First-principles data

crystal & case & method & remark & result \\
\hline
Al(hfac) adsorbed on Al/Cu-terminated θ-CuAl2(101) & hfac: hexafluoroacetylacetonate & rev-vdW-DF2 & - & r$_{max}$(C–C), adsorbate-internal bonds 1.52 Å; d$_{max}$(C-F) within the adsorbate 1.38 Å \\
gaseous MnCp(CO)(NH3) & name: ammine(carbonyl)(cyclopentadienyl)manganese & ωB97M-V//ωB97X-D3(BJ) & spin-contaminated & Mn 3d component of the MO hosting the attached electron after dissociation of the anion 38 %; C 2p component of the MO hosting the attached electron after dissociation of the anion 36 %; O 2p component of the MO hosting the attached electron after dissociation of the anion 21 %; proportion of the fragmented anion's extra-electron orbital not accounted for by shells occupied in the isolated atoms 5 %; square root of the mean-square radius of the fragmented anion's excess-electron orbital 1.7 Å \\